Simulation summary

According to CCSD(T)//ωB97X-D3(BJ), the vapor-phase elimination of atomic Cl from V(SiH<sub>3</sub>)Cl<sub>3</sub> to give V(SiH<sub>3</sub>)Cl<sub>2</sub> (remark: not checked against measurements; some of this molecule's thresholds have a large triples correction) has a bond dissociation energy at 0 K of 3.63 eV. According to r²SCAN, an In atom (with a share of the trapped electrons; neighbours O at 2.18, 2.28 and 2.42 Å; nearest metal Ga at 3.05 Å; 3.42 Å from the defect) at interstitial H (charge -1; as a hydroxyl; nearest metals Zn at 2.4 Å, Zn at 2.5 Å, Zn at 2.6 Å, In at 3.3 Å and Ga at 3.4 Å) in InGaZnO<sub>4</sub> (amorphous, low density, 5.53 g/cm³) (remark: not checked against measurements; a learned potential made the glass; it may ionize in a larger cell; metals trap two of the electrons, and in HSE06 such forms are almost never as stable as charge +1; includes a lasting rearrangement of the glass; without the cell's charged background, about 0.2 eV higher per unit of positive charge; with the core hole its sign may differ) has an initial-state In 1s binding-energy shift (relative to its element's mean in the defect-free film) of 0.31 eV and an initial-state In 1s binding-energy shift (relative to the same atom without the defect) of -0.57 eV. According to transition-state theory on optB88-vdW//r²SCAN+rVV10, MoCl5 adsorbed on a full inhibitor layer of pyrrole (bound by pyrrole + OH* → C4H4N* + H2O; 2.7 per nm²), less one molecule per cell, on OH-terminated amorphous Al<sub>2</sub>O<sub>3</sub> (7.2 OH nm⁻²) (slab cell with a surface area of 1.11 nm²) (remark: not checked against measurements; one patch of a glass that a learned potential made; the slab has a lower form; with estimated vibrations) has a Arrhenius activation energy of molecular desorption (400 °C) of 1.76 eV, a log10 of the rate constant of molecular desorption in s⁻¹ (250 °C) of 0.7, a log10 of the rate constant of molecular desorption in s⁻¹ (400 °C) of 4.5 and a log10 of the rate constant of molecular desorption in s⁻¹ (550 °C) of 6.9. At the r²SCAN+rVV10 level, Ti:Hf<sub>0.5</sub>Zr<sub>0.5</sub>O<sub>2</sub> in the antipolar Pbca phase, 3.12 cation% Ti (σ = 0, single SQS configuration, Zr<sub>16</sub>Hf<sub>15</sub>TiO<sub>64</sub>) shows a volume per cation site of 33.10 Å³. At the r²SCAN + Landauer transport level, an Ni-rich APB in CsCl-structure NiAl, boundary plane (1 0 0), APB vector 1/2[1 -1 1] (remark: this method missed its lab check on pure metals' clean boundaries) shows a specific resistance of 0.358 fΩ m², a mean electron reflection probability of 26.0 % and a Landauer conductance per area of 0.7269 ×10¹⁵ S/m². At the HSE06 level, an O vacancy with added 2 F near the interface of amorphous Al2O3 on amorphous InGaZnO4 (0.6 Å into the amorphous Al2O3 from interface 1) (remark: one site in one model; a lower structure may be missing; includes a wider rearrangement of the stack; not checked against measurements) shows a binding energy (positive if bound) relative to 2 free F atoms (Fermi level at the VBM of amorphous InGaZnO4) of 3.32 eV, a binding energy (positive if bound) relative to 2 free F atoms (Fermi level at mid-gap of amorphous InGaZnO4) of 5.94 eV and a binding energy (positive if bound) relative to 2 free F atoms (Fermi level at the CBM of amorphous InGaZnO4) of 8.57 eV. According to transition-state theory on optB88-vdW//r²SCAN+rVV10, the reaction HfCp(NMe2)3 → C11H22HfN3* + H* (by C-H scission; HfCp(NMe2)3 = (cyclopentadienyl)tris(dimethylamido)hafnium) at a full inhibitor layer of butylamine (bound by BuNH2 → C4H10N* + ½ H2; 6.1 per nm²), less one molecule per cell, on bare W(110) (1.48 nm² cell, gas at 10 Pa) (remark: not checked against measurements; from a constrained structure, not a true saddle; the final products' energy is unknown; the inhibitors move aside, over an unknown barrier; with estimated vibrations) has a log10 of the net rate per site in s⁻¹, ignoring competing reactions (150 °C) of -65.3, a log10 of the net rate per site in s⁻¹, ignoring competing reactions (250 °C) of -54.2 and a log10 of the net rate per site in s⁻¹, ignoring competing reactions (350 °C) of -46.6. At the B2GP-PLYP-D3(BJ)//ωB97X-D3(BJ) level, the dipolar dissociation (DD) channel e⁻ + GaCl<sub>3</sub>(OH<sub>2</sub>) → Cl⁻ + [GaCl<sub>2</sub>(OH<sub>2</sub>)]⁺ + e⁻ (gas phase) (remark: not checked against measurements) shows a thermochemical threshold energy at 0 K of 7.74 eV. According to CCSD(T)//ωB97X-D3(BJ), electron-impact cracking of C<sub>2</sub>F<sub>5</sub> gas to CF<sub>3</sub>⁺ + CF<sub>2</sub> + 2e⁻ (parent molecule: pentafluoroethyl radical) (remark: not checked against measurements) has a thermochemical threshold energy at 0 K of 11.41 eV. At the HSE06 (relaxed in HSE06) level, interstitial H in a non-crystalline In-Ga-Zn mixed oxide (In:Ga:Zn = 1:1:4 by moles of metal) (156-atom supercell, sample 1) (remark: a learned potential made the glass; not checked against measurements; the RPA puts such levels lower in energy) shows a transition level below conduction band (+1/-1, between each charge's most stable site, counting only the hydride at -1) of -0.82 eV and a transition level below conduction band (+1/-1, between each charge's most stable site) of -0.43 eV. At the HSE06 level, the F dopant at the O site of amorphous In-Ga-O with cation ratio In:Ga = 1:2 (at the position of a host O atom formerly bound to Ga (1.88 Å), Ga (1.91 Å) and Ga (1.95 Å)) (remark: a learned potential made the glass; not checked against measurements; one site in one model) shows a reaction energy of filling the O vacancy (negative if favourable) (from ½F2, charge 0 when empty and +1 when filled, Fermi level at the conduction band minimum) of -4.64 eV and a reaction energy of filling the O vacancy (negative if favourable) (from ½F2, charge +2 when empty and +1 when filled, Fermi level at the conduction band minimum) of -4.77 eV. According to r²SCAN+rVV10, an unsupported (111) nanosheet comprising 4 cationic layers of orthorhombic Pca21-ZrO<sub>2</sub> (P ∥ c, OH⁻(ads) on the P+ face and H⁺(ads) on the P− face, 1 of each per 46 Å² cell) (remark: not checked against measurements) has a mean bond length of O bound to 2 cations (at the polarization's positive face) of 2.03 Å, a mean Bader charge of O bound to 2 cations (at the polarization's positive face) of -1.28 e, a mean bond length of O bound to 3 cations (at the polarization's positive face) of 2.18 Å, a mean Bader charge of O bound to 3 cations (at the polarization's positive face) of -1.33 e, a mean bond length of O bound to 4 cations (at the polarization's positive face) of 2.20 Å and a mean Bader charge of O bound to 4 cations (at the polarization's positive face) of -1.35 e. At the r²SCAN level, the lithium-chlorine pair (Li<sub>Ga</sub>–Cl<sub>O</sub>) in β-Ga<sub>2</sub>O<sub>3</sub> (ground-state structure at each charge state q) (remark: not checked against measurements) shows a transition level above valence band (+1/0) of 0.31 eV, a pressure coefficient of the transition level's height above the valence band (+1/0) of -9 meV/GPa and a pressure coefficient of the transition level's depth below the conduction band (+1/0) of 54 meV/GPa. At the rev-vdW-DF2//r²SCAN+rVV10 level, ZnEt2 adsorbed on bare bixbyite Y2O3(111) (molecular adsorption, coverage 0.52 nm⁻²) (remark: not checked against measurements) shows an adsorption energy (negative if bound) of -1.44 eV. According to r²SCAN+rVV10, an O vacancy with added H near the interface of amorphous HfO2 on monolayer WSe2 (2.0 Å into the amorphous HfO2 from interface 1) (remark: one site in one model; shallow levels aren't counted; the passivant doesn't stay bonded at the defect; a nearby site is lower; a lower state of another sort isn't counted; includes a wider rearrangement of the stack) has a stable charge with the Fermi level at the VBM of monolayer WSe2 of 3 e and a stable charge with the Fermi level at the CBM of monolayer WSe2 of 1 e. At the HSE06 + Boltzmann transport with a constant mean free path level, Ca2 In1 Pd2 (C2/c) (crystal structure from r²SCAN, cell edges b, c, a in order of increasing length) (remark: the same calculation in r2SCAN missed its lab check; the mean Hall coefficient's sign depends on the scattering that is assumed) shows an ordinary weak-field Hall coefficient at 295 K (negative if electron-like) (averaged over directions) of 0.621 ×10⁻¹⁰ m³/C. At the DD-PBE0 on HSE06 geometries level, a substitutional ruthenium impurity at the hafnium site (Ru<sub>Hf</sub>) in monoclinic HfO<sub>2</sub> (P2<sub>1</sub>/c) (charge +2, spin 1, about C1 symmetry, nucleus: Hf with 7 O at 2.03 to 2.23 Å, 3.43 Å from the atom with the most spin) shows a net spin on the atom (in its Voronoi cell) of 0.002 electrons. According to r²SCAN, interstitial chromium (Cr<sub>i</sub>) in B4 ZnO (in the lowest-energy configuration along its migration path) (remark: not checked against measurements) has a relaxation volume (charge +3, Fermi level at the valence band top) of 17.4 Å³ and a relaxation volume (charge +3, Fermi level at the conduction band bottom) of 22.3 Å³. According to PBEsol on r²SCAN geometries, In migration by the vacancy mechanism in TiSi2 (Fddd) (on Si's site, paired with a vacancy of Si, axes a < b < c) (remark: not checked against measurements; activation energies built on it missed their lab check) has a migration barrier (within the (001) plane) of 1.01 eV, a upper bound on the migration barrier (in all three dimensions) of 1.14 eV and a top of the highest hop in which the guest moves (above the lowest guest-vacancy pair) of 0.88 eV. At the HSE06 on r²SCAN geometries level, GaAs (F-43m) with Si on 3.7% of the Ga sites (8.1×10²⁰ cm⁻³) (periodic array of neutral dopants, at the undoped r2SCAN lattice, no spin-orbit coupling) (remark: not checked against measurements) shows an energy of the conduction valley at L relative to the band edge (undoped host) of 0.405 eV and a change on doping in the energy of the conduction valley at L relative to the band edge of 0.033 eV. At the PBEsol Born charges level, the cell's unreacted Ge-H bonds (1, held in place) around the step SiH2Cl* → SiH* + HCl(g) (at two bonded surface atoms (Ge-SiH2Cl and Ge-H)) on otherwise H-passivated (110) surface of Si (A<sub>cell</sub> = 1.3 nm²) (remark: not checked against measurements; the product may have lower forms; rough, from few k-points) shows a summed infrared intensity of their stretches (after the step, field normal to the surface) of 10 km/mol. At the r²SCAN on HSE06 geometries level, a silicon–carbon divacancy (V<sub>Si</sub>–V<sub>C</sub>) in zinc-blende SiC (3C polytype, charge 0, spin 1, about C3v symmetry, nucleus: Si with 4 C at 1.88 to 1.89 Å, 4.67 Å from the atom with the most spin, mean of 6 alike) shows a net spin on the atom (in its Voronoi cell) of 0.005 electrons. At the ωB97M-V//ωB97X-D3(BJ) level, gaseous Nb(NtBu) (name: (tert-butylimido)niobium) shows a Nb 5s share of the orbital emptied by vertical ionization of 77 %, a Nb 4d share of the orbital emptied by vertical ionization of 18 % and a root-mean-square radius of the orbital emptied by vertical ionization of 2.0 Å. At the RPBE on r²SCAN geometries level, Mo on Ta's site in amorphous TaN (mean over sites) (remark: not checked against measurements; a learned potential made the glass) shows a substitution energy (against bulk Mo and bulk Ta) of 1.11 eV. At the HSE06 ΔSCF on r²SCAN geometries level, an In atom (with a share of the trapped electrons; neighbours O at 2.21, 2.22, 2.24, 2.40 and 2.46 Å; nearest metal Zn at 3.02 Å; 2.93 Å from the defect) at interstitial H (charge -1; as a hydroxyl; nearest metals In at 2.6 Å, Zn at 2.6 Å, In at 2.6 Å, Zn at 2.7 Å and In at 2.9 Å) in amorphous In-Zn oxide (In:Zn = 1:1) (remark: not checked against measurements; a learned potential made the glass; it may ionize in a larger cell; metals trap two of the electrons, and in HSE06 such forms are almost never as stable as charge +1; without the cell's charged background, about 0.2 eV higher per unit of positive charge) shows a core-level In 3d binding-energy shift (relative to its element's mean in the defect-free film) of -0.31 eV. At the r²SCAN + Boltzmann transport with a constant relaxation time level, Mo6 S8 Sb1 (R-3) (crystal structure from r2SCAN) (remark: this method missed its lab check on Hall coefficients for a constant mean free path; a component's sign depends on the scattering that is assumed; so anisotropic that a polycrystal's value can lie far from the mean) shows an ordinary weak-field Hall coefficient at 295 K (negative if electron-like) (field along a) of 0.902 ×10⁻¹⁰ m³/C, an ordinary weak-field Hall coefficient at 295 K (negative if electron-like) (field along c) of -1.17 ×10⁻¹⁰ m³/C and an ordinary weak-field Hall coefficient at 295 K (negative if electron-like) (averaged over directions) of 0.213 ×10⁻¹⁰ m³/C. According to r²SCAN, the fluorine-phosphorus pair (F<sub>i</sub>–P<sub>N</sub>) in wurtzite GaN (P6<sub>3</sub>mc) (ground-state structure at each charge state q) (remark: not checked against measurements) has a relaxation volume (charge +1, Fermi level at the valence band top) of 22.2 Å³, a relaxation volume (charge +1, Fermi level at the conduction band bottom) of 27.9 Å³, a slope of the formation energy with tensile biaxial strain in the (001) plane (charge +1, Fermi level at the valence band top) of -391 meV/%, a slope of the formation energy with tensile strain under uniaxial stress along [100] (charge +1, Fermi level at the valence band top, minimum over orientations) of -164 meV/% and a slope of the formation energy with tensile strain under uniaxial stress along [100] (charge +1, Fermi level at the valence band top, maximum over orientations) of -116 meV/%. At the ωB97M-V/SMD//B3LYP-D4 level, the aqueous cleavage of the Si-N bond of SiF3-NHSiH3 (a cluster model of silicon nitride) by F⁻ (3 further explicit waters, etchant at 1 mol/L, associative path) (remark: this method missed its lab check; the vibrations don't confirm a saddle) shows an electronic energy of the first transition state relative to the separated reactants (Si-F forms) of -33.2 kJ/mol. At the ωB97M-V//ωB97X-D3(BJ) level, the gas-phase ion-pair formation e⁻ + OsO2F2 → OsO2F⁺ + F⁻ + e⁻ (remark: not checked against measurements) shows a thermochemical threshold energy at 0 K of 10.34 eV. According to r²SCAN with semicore states, an O atom (bonded to 1 In, 1 Ga and 1 Zn at 1.80 to 2.19 Å) in In-Ga-Zn oxide (amorphous, 1:3:2 metal atomic ratio) (pristine structure from quench run 2) (remark: such values missed their lab check; a learned potential made the glass) has a quadrupole coupling C_Q of ¹⁷O of 5.21 MHz. At the r²SCAN+rVV10//rev-vdW-DF2 level, H<sub>2</sub>O on Si-terminated tetragonal MoSi<sub>2</sub>(112) in the presence of preadsorbed oxygen (14.5 × 10¹⁴ atoms/cm²) (lateral cell area: 1.24 nm²) (remark: the same calculation in rev-vdW-DF2 missed its lab check on clean surfaces; the surface itself rearranges; the layer has a lower arrangement that the search missed; may include a further rebuilding of the surface) shows an adsorption energy (negative if bound) of -1.42 eV and a change in adsorption energy from the clean surface (positive if weaker) of -0.86 eV. At the PBE0-D3(BJ)//ωB97X-D3(BJ) level, the gas-phase ion-pair formation e⁻ + ReO3H → ReO3⁻ + H⁺ + e⁻ (remark: not checked against measurements) shows a thermochemical threshold energy at 0 K of 13.63 eV.